{"formula": "V2MoRh", "sg": "Fm-3m", "xc": "SG4", "remark": "doubtful", "mean Fermi velocity [10⁵ m/s]": 2.593}
{"formula": "ScRhAu2", "sg": "P4/mmm", "xc": "LDA", "remark": "doubtful", "mean Fermi velocity [10⁵ m/s]": 4.243}